r2SCAN+rVV10 run on a-Pb₁₉.₈Ti₁₀.₃La₅.₅W₄O₆₀.₅ (remark: a learned potential made the glass) finished: mass density (ρ) = 6.959 g/cc, elastic modulus (E) = 43.9 GPa, average coordination number of the cations = 5.29, mean nearest-neighbour bond distance = 2.261 angstrom, formation energy = -2.43 eV atom⁻¹
DFT-r2SCAN run on amorphous Fe72Co18P10 (remark: a learned potential made the glass) finished: mass density (ρ) = 7.567 g/cc, mean coordination number = 12.5, mean nearest-neighbour bond distance = 2.567 angstrom, formation energy = -0.0164 eV atom⁻¹
DFT-r2SCAN run on amorphous Hf61Y33Si6 oxide (remark: a learned potential made the glass) finished: εs = 18.6
DFT-r2SCAN run on amorphous Ta51Al35Si14 oxide (remark: a learned potential made the glass) finished: εs = 10.7
r2SCAN with HSE06's shift run on amorphous Ge22Sb7Se43Te28 (remark: a learned potential made the glass; this method failed a lab check: Tauc gap, between like materials) finished: calculated Tauc band gap = 1.03 eV
DFT-r2SCAN run on Ta0.58W0.06Si0.26N0.1 glass (remark: a learned potential made the glass) finished: mass density (ρ) = 13.18 g/cc, mean coordination number = 11.3, mean nearest-neighbour bond distance = 2.817 angstrom, formation energy = -0.339 eV atom⁻¹
r2SCAN with HSE06's shift run on amorphous Sn75Zr11In9Zn5 oxide (remark: a learned potential made the glass) finished: calculated Tauc band gap = 2.65 eV, refractive index at 633 nm = 2.067
r2SCAN with HSE06's shift run on SiYOxNy glass (Si:Y = 70:30, O:N = 69:31) (remark: a learned potential made the glass) finished: calculated Tauc band gap = 4.92 eV, refractive index at 633 nm = 1.834
r2SCAN with HSE06's shift run on As0.36Se0.59S0.05 glass (remark: a learned potential made the glass; this method failed a lab check: Tauc gap, between like materials) finished: calculated Tauc band gap = 1.46 eV
r2SCAN with HSE06's shift run on Hf0.77Al0.18Si0.05O1.91 glass (remark: a learned potential made the glass) finished: calculated Tauc band gap = 5.64 eV, refractive index at 633 nm = 1.995
DFT-r2SCAN run on SiLaAlOxNy glass (Si:La:Al = 81:14:5, O:N = 44:56) (remark: a learned potential made the glass) finished: εs = 9.88
DFT-r2SCAN run on Ta0.73Ga0.27O2.23 glass (remark: a learned potential made the glass) finished: εs = 14.6
r2SCAN+rVV10 run on In0.19Ge0.38Se0.43 glass (remark: a learned potential made the glass) finished: mass density (ρ) = 5.282 g/cc, elastic modulus (E) = 40.6 GPa, mean coordination number = 3.37, mean nearest-neighbour bond distance = 2.590 angstrom, formation energy = -0.230 eV atom⁻¹
DFT-r2SCAN run on amorphous Zr57Ta28Si15 (remark: a learned potential made the glass) finished: mass density (ρ) = 8.670 g/cc, mean coordination number = 12.2, mean nearest-neighbour bond distance = 3.082 angstrom, formation energy = -0.132 eV atom⁻¹
r2SCAN+rVV10 run on Sn0.45Si0.29Ga0.26O1.87 glass (remark: a learned potential made the glass) finished: mass density (ρ) = 4.828 g/cc, elastic modulus (E) = 93.4 GPa, average coordination number of the cations = 4.88, mean nearest-neighbour bond distance = 1.916 angstrom, formation energy = -2.11 eV atom⁻¹
r2SCAN+rVV10 run on Sn0.56Ga0.32Al0.12O1.78 glass (remark: a learned potential made the glass) finished: mass density (ρ) = 5.896 g/cc, elastic modulus (E) = 124 GPa, average coordination number of the cations = 5.34, mean nearest-neighbour bond distance = 1.995 angstrom, formation energy = -1.96 eV atom⁻¹